LDA gives Cs2Rb2HFBr2 (P2/m, no. 10) (remark: doubtful: the cell and its end members may not have kept one structure) a Rb4HFBr2–Cs4HFBr2 mixing energy (P2/m endmembers as reference) of 31.90 meV/atom.